Simulation summary

Cu3PS4 [Pmn2_1, orthorhombic] was studied in r2SCAN+D4, where its E_form equals -0.38 eV/atom.

Within r2SCAN, AlSe [R3m, rhombohedral] is found to have an atomic volume of 26.1 Å^3/atom.

The (2 0 -1) surface plane of Ba3Cd2Bi2Sb2 [C2/m, monoclinic] was studied in r2SCAN+rVV10, where its ionisation energy equals 2.66 eV.

Within r2SCAN, from the optical spectrum, Ca3Ni3Al [Cmcm] is found to have an ωp,intra of 3.30 eV.

HfSnO4 [P2/c, monoclinic] was studied in HSE06 with spin-orbit coupling, on the junction's k-mesh, where its calculated band gap of the junction material with spin-orbit coupling equals 5.21 eV.

Within r2SCAN+rVV10, KCeAuS3 [Cmcm, orthorhombic] is found to have a mass density of 5.33 g/cm³, an energy above the convex hull of competing phases of 17 meV/atom and a cohesive energy Ec of 4.51 eV/atom.

BaSnP [P4/nmm] was studied in Boltzmann equation in r2SCAN, where its Wigner coherence term as a fraction of the total lattice thermal conductivity at room temperature (r2SCAN, Boltzmann transport) equals 6.94 % and its mean relative phonon linewidth at room temperature (BTE, r2SCAN) equals 5.79 %.

Na2CuAs [Cmcm, orthorhombic] was studied in r2SCAN+rVV10, where its mass density equals 3.76 g/cm³, its energy above the convex hull of competing phases equals -28 meV/atom and its cohesive energy Ec equals 2.81 eV/atom.

Within r2SCAN, Zn2SiSe4 [I-42m, tetragonal] is found to have a phonon thermal conductivity κph in the direction where it is highest, from the Boltzmann equation with r2SCAN at room temperature of 9.81 W/m-K.

Within r2SCAN, quasi-harmonic to first order, HfTiN [Cmmm, orthorhombic] is found to have a r²SCAN orientation-averaged coefficient of linear thermal expansion at room temperature of 6.2 10⁻⁶/K, a linear thermal expansivity α averaged from 300 K to 1000 K using the r2SCAN meta-GGA of 7.25 10⁻⁶/K, an average Grüneisen parameter at room temperature (r2SCAN) of 1.51 and a thermal pressure coefficient αK_T at room temperature calculated with r²SCAN of 3.74 MPa/K.

Within r2SCAN with the gap of HSE06, with independent particles, ZnAuF5 [P-1, triclinic] is found to have an optical constant k of the film at 193 nm of 0.21 and a film refractive index at 193 nm of 1.88.

Fe3Rh [Fm-3m, cubic] was studied in r2SCAN, where its E_form equals -0.14 eV/atom.